formula & space group & theory & result & experimental value \\
\hline
La3Cu3P4 & I-43d & r²SCAN & total magnetic moment per atom 0.00 μ_B/atom & - \\
CaLuNi & Cmcm & r²SCAN & ρ_calc 5.86 g/cm³; E_compound − E_competing phases 51 meV per atom; cohesive energy (E_coh) 3.94 eV per atom; N(E_F) 0.68 per eV per atom & - \\
Na2MgSnTe4 & I-4 & r²SCAN+rVV10 & calculated direct band gap 1.80 eV & - \\
TiFeCoAl & P4/nmm & GGA-PBEsol & total magnetic moment per atom 0.00 μ_B/atom & - \\
La2IrI2 & P-3m1 & r²SCAN+rVV10 & ρ_calc 6.95 g/cm³; cohesive energy (E_coh) 5.11 eV per atom; N(E_F) 0.626 per eV per atom & - \\
PbAlF5 & P21/m & r²SCAN & ρ_calc 6.04 g/cm³; E_compound − E_competing phases 31 meV per atom; cohesive energy (E_coh) 4.84 eV per atom & - \\
BiSb & Amm2 & r²SCAN, from the optical spectrum & ω_p,intra 7.17 eV & - \\
Sc2Ge2O7 & I-42d & r²SCAN & calculated E_g 4.27 eV & - \\
Ba2AcAu3Si3 & P-6m2 & r²SCAN+rVV10 & total magnetic moment per atom 0.00 μ_B/atom & - \\
MgHgCd & P4mm & r²SCAN & minimum plasma frequency over all directions 8.17 eV; intraband plasma frequency maximised over crystal directions 8.42 eV; rms electron velocity at the Fermi level 13.49 10⁵ m/s; resistivity scaling figure of merit ρ_0 × λ 10.1 10⁻¹⁶ Ω m²; (ρλ)_min (best transport axis) 9.6 10⁻¹⁶ Ω m²; resistivity–mean free path product along the least favorable axis 10.4 10⁻¹⁶ Ω m² & - \\
NaLa2TaO6 & P21/c & r²SCAN & ρ_calc 6.91 g/cm³; E_compound − E_competing phases -5 meV per atom; cohesive energy (E_coh) 6.75 eV per atom & - \\
Cs2NiI6 & I4/mmm & r²SCAN, of the electrons alone, at long wavelengths & double refraction 2.061; refraction index 3.159 & - \\
Sr2BiAlO6 & R-3 & rev-vdW-DF2 & formation energy per atom -2.44 eV per atom & - \\
KSbBr2Cl2 & P2/c & an optimally tuned hybrid (PBE-based) & tuned short-range Hartree–Fock exchange fraction 37.8 %; spread Ω of the Wannier function used in the optimal tuning 1.73 Å² & - \\
MnAl2Te4 & I-4 & r²SCAN+rVV10 & hole effective mass in the heaviest direction 1.70 m_e; VB1–VB2 splitting at the VBM 0.27 eV; minimum interband spacing to the next-higher band over near-edge electron states 0.01 eV; closest approach in energy of the top valence band to the next lower band around the VBM 0.04 eV & - \\
Bi2GeO5 & Cmc21 & HSE & calculated direct band gap 3.85 eV & Bi2GeO5 (orthorhombic, Cmc21): optical gap = 3.35 eV (powder, nanostructure, from absorption edge near 370 nm, nanosheet microflowers, UV-vis diffuse reflectance) \\